Calculated properties

SnGeSSe in Pmc21
functional: r2SCAN+rVV10
mean atomic volume: 24.1 Å3/atom

Na2NiCl4 in I41/amd, ε_biax = +1.5% in the (001) plane
functional: DFT (PBEsol)
unit cell dimension a: 7.887 Å
lattice parameter c: 10.25 Å
theoretical density: 2.568 g cm⁻³
mean NN distance: 2.390 Å
shortest Ni–neighbor distance in the first coordination shell: 2.239 Å
maximum first-shell Ni–neighbour separation r_max: 2.239 Å

4H-Ge, ε_biax = +2.25% in the (0001) plane
functional: CHGNet 0.3.0 (machine-learned potential)
remark: without LO-TO splitting
highest phonon wavenumber at q = 0 (without LO–TO splitting): 205 cm⁻¹
expt.: unstrained Ge (diamond type, Fd-3m): highest zone-centre phonon 301 cm⁻¹ (Raman scattering)

Pb3ZrO5 in I4/mcm, under 1.5 GPa
functional: DFT (PBEsol)
ΔV/V: -2.047 %

L11 PtPd in R-3m, -2% biaxial strain in the (0001) plane
functional: PET-OMat-S (machine-learned potential)
mean atomic volume: 15.1 Å3/atom

GaSb in R-3m, under 2 GPa
functional: DFT (PBEsol)
enthalpy difference with respect to wurtzite: 66.03 meV/atom

HgZnS2 in P3m1, under 1 GPa
functional: PBE0@PBE
computed direct band gap: 1.939 eV

HfZr2TiSi4 in Pm
functional: DFT (PBE)
shortest Ti–neighbor distance in the first coordination shell: 2.638 Å
maximum first-shell Ti–neighbour separation r_max: 2.834 Å